Simulation summary

* N on O's site in amorphous Ga-Zn oxide (Ga:Zn = 1:2): r2SCAN (remark: a learned potential made the glass; not checked against measurements, and a related check on crystals missed) standard deviation over sites of the reaction energy of filling the O vacancy (from ½N2, charge 0 when empty and -1 when filled, Fermi level at the conduction band minimum) 0.42 eV, standard deviation over sites of the reaction energy of filling the O vacancy (from ½N2, charge +2 when empty and -1 when filled, Fermi level at the conduction band minimum) 0.64 eV
* N dopant at the O site of amorphous Ga-Zn-O with cation ratio Ga:Zn = 5:1: HSE06 (relaxed in HSE06) (remark: a learned potential made the glass; not checked against measurements, and a related check on crystals missed) standard deviation over sites of the reaction energy of filling the O vacancy (from ½N2, charge 0 when empty and -1 when filled, Fermi level at the conduction band minimum) 0.42 eV